DFT results

We ran r2SCAN+U on CuCo3(PO4)4 in Pm and found that its m$_{h}$* along b is 1.6 m_0, its hole effective mass at 2° from the normal to the ab plane is 6.0 m_0 and its hole effective mass m$_{h}$* at 2° from [100] is 15 m_0.